Computed values

Compound & Symmetry & Theory & Result \\
\hline
AuCu2GeTe4 & Fmm2 & DFT (r2SCAN) & calculated VBM–CBM gap 0.00 eV \\
Pb$_{3}$Mg$_{2}$Se$_{2}$Te$_{3}$ & Immm, no. 71 & DFT (r2SCAN) & electron effective mass 0.29 m0 \\
Ca$_{2}$ZnWO$_{6}$ & I4/m, no. 87 & hybrid DFT (HSE06) & calculated E$_{g}$ (direct) 4.548 eV; median optical transition energy E$_{med}$ 9.095 eV \\
SrAuBi & P4/nmm, no. 129 & RPA@r²SCAN & relative energy E$_{rel}$ (reference: P$\bar{6}$m2 structure) 69.21 meV per atom \\